amorphous In-Ga-Zn oxide (In:Ga:Zn = 3:1:1), O atom (bonded to 2 In and 2 Zn; to 1 In and 2 Zn without the defect; 3.27 Å from the defect) at an O vacancy (charge 0; the missing O was bonded to 2 In and 2 Zn; nearest metals Zn at 1.5 Å, In at 1.9 Å, In at 2.3 Å, Zn at 2.3 Å and Zn at 3.5 Å)
functional: r2SCAN
remark: not checked against measurements; a learned potential made the glass; it may ionize in a larger cell; with the core hole its sign may differ
initial-state O 1s binding-energy shift (relative to its element's mean in the defect-free film): -0.12 eV
initial-state O 1s binding-energy shift (relative to the same atom without the defect): 0.05 eV

Si(001)-(2×1):H surface (termination intact outside the sites involved), band of the Ge-H stretch of GeH bonded to three Si (one mode per cell) at the reacting site before the step Br* + H* → HBr(g) (at neighbouring atoms of two dimers in one row (Ge-Br and Ge-H)), cell covering 2.4 square nanometres
functional: r²SCAN+rVV10
mean length of the stretching bonds: 1.535 Å
Cartesian force constant between the bond's two atoms (along the bond): 15.4 eV/Å²

anatase (titanium dioxide), Cr_{Ti}, total spin moment of 1 μB in the +3 charge state and 2 μB in the +2 charge state
functional: DD-r²SCAN
remark: the same atoms are lower as another defect; the spin is unsure
mass-weighted displacement ΔQ between the charge states (+3/+2): 2.84 amu^½ Å
largest displacement of an atom between the charge states (+3/+2): 0.18 Å

ZnO (zinc oxide), Cu_{Zn}–H_{i}, total spin moment of 1 μB in the +1 charge state and 0 μB in the 0 charge state
functional: DD-r²SCAN
mass-weighted displacement ΔQ between the charge states (+1/0): 2.88 amu^½ Å
largest displacement of an atom between the charge states (+1/0): 0.28 Å

Ti2AlC [P63/mmc], V migration by the vacancy mechanism, starting from V on Al's site and a vacancy of Al, whose lowest pair has V moved to Ti's site
functional: optB86b-vdW on r²SCAN geometries
remark: not checked against measurements; an upper bound; activation energies built on it missed their lab check
migration barrier (within the (001) plane): 1.22 eV
top of the highest hop in which the guest moves (above the lowest guest-vacancy pair): 0.99 eV

single Ir impurity in OSG (SiCOH) with a CH3/Si ratio of 1, q = +2, average of the lowest-energy sites of the cells
functional: r2SCAN
remark: the glass is a bond-switching model
Bader charge of Ir: 0.72 e
net spin moment: 1 μB

H_i in a-In-Ga-O (In:Ga = 1:5), number of atoms: 180, sample index: 2, Fermi level: CBM, reference: ½H2
functional: HISS
remark: a learned potential made the glass; the activation energy is too high, to judge by measurements
lowest formation energy plus long-range migration barrier (charge +1): 1.14 eV

ordered Hf0.5Zr0.5O2 [#7], Al_{Zr}–Ti_{Hf}, alloy with ordered site occupancies, energetically preferred defect structure taken separately for each charge
functional: r2SCAN
remark: its two charges lie on unlike sites or axes; not checked against measurements
transition level above valence band (-1/-2): 3.52 eV
pressure coefficient of the transition level's height above the valence band (-1/-2): 25 meV/GPa
pressure coefficient of the transition level's depth below the conduction band (-1/-2): -12 meV/GPa

AlN (aluminum nitride), C_{N}–Zr_{Al}, charge -1, spin 1/2, about Cs symmetry, nucleus: N with 4 Al at 1.89 to 1.91 Å, 3.52 Å from the atom with the most spin
functional: DD-PBE0 on HSE06 geometries
quadrupole coupling eQVzz/h of ¹⁴N: -0.14 MHz
net spin on the atom (in its Voronoi cell): 0.018 electrons

bare Ru(10-10), ordered monolayer of the carboxylic acid C13H26O2 (R-COOH → RCOO* + ½ H2, R = dodecyl), 3.49 molecules per nm², 2 per cell
functional: rev-vdW-DF2
remark: not checked against measurements
reaction energy per molecule (from the uncoated surface and the gas, negative if favourable): -2.72 eV
reaction energy per area (from the uncoated surface and the gas, negative if favourable): -9.5 eV/nm²
work function of the uncoated surface: 5.03 eV

amorphous Ga-Zn-O with Ga:Zn = 1:2, Zn atom (bonded to 4 O at 1.92 to 2.02 Å), pristine structure from quench run 7
functional: r2SCAN
remark: such values missed their lab check; a learned potential made the glass
quadrupole coupling C_Q of ⁶⁷Zn: 22.6 MHz
field-gradient asymmetry η: 0.83

beta-silicon nitride [#176], Ge_{Si}–Ge_{Si}, charge -1, spin 1/2, about C1 symmetry, nucleus: Ge with 4 N at 1.87 to 1.93 Å, part of the defect and with the most spin
functional: DD-PBE0 on HSE06 geometries
remark: this charge is never the stable one; the isotropic part lacks core polarization
isotropic ⁷³Ge hyperfine coupling a: -573 MHz
axial ⁷³Ge hyperfine coupling b (A∥ = a + 2b): -11.2 MHz

short-circuited TiN(111)/Hf0.5Zr0.5O2(001)/TiN(111) capacitor with a polar Pca2_1 film and Ti-terminated electrodes, 8 cation planes thick, ordered alloy, rock-salt TiN strained to fit the film, abrupt single-domain model, polarization counted from cubic fluorite, with 1/2 O removed and 1/2 F added for each outermost cation at its top interface, polarized toward the top interface
functional: LDA on r²SCAN+rVV10 geometries
remark: the same calculation in HSE06 missed its lab check
electron barrier (interface that the polarization points away from): 0.73 eV
electron barrier (interface that the polarization points toward): 0.64 eV
hole barrier (interface that the polarization points away from): 3.27 eV
hole barrier (interface that the polarization points toward): 3.36 eV

corundum (alumina), Si_{Al}–Si_{Al}, charge -1, spin 1/2, about C3 symmetry, nucleus: Si with 3 O at 1.63 Å and 1 Si at 2.15 Å, part of the defect, 2.15 Å from the atom with the most spin
functional: DD-PBE0 on HSE06 geometries
remark: this charge is never the stable one
net spin on the atom (in its Voronoi cell): 0.004 electrons

Si(OH)3-NHSiH3 + H2O reaction in aqueous solution (Si–N cleavage, silicon nitride cluster model), in neat water with 6 additional explicit waters, associative route
functional: ωB97M-V/C-PCM//B3LYP-D4
remark: this method missed its lab check
Gibbs energy of the reactant complex relative to the separated reactants (25 °C): 7.8 kJ/mol
Gibbs energy of the first transition state relative to the separated reactants (Si-O forms, 25 °C): 73.8 kJ/mol
Gibbs energy of the intermediate relative to the separated reactants (adduct, 25 °C): 73.8 kJ/mol
Gibbs energy of the second transition state relative to the separated reactants (Si-N breaks, 25 °C): 78.4 kJ/mol
Gibbs energy of the product complex relative to the separated reactants (25 °C): -18.2 kJ/mol

MgO (magnesium oxide), C_{i}, charge state +4
functional: r²SCAN + T-matrix
remark: not checked against measurements; the defect's scattering is probably a little low; a charged defect's resonance can depend on the cell's size
lowest resonant phonon-scattering frequency (sharp or broad, from the scattering phase shifts): 4.5 THz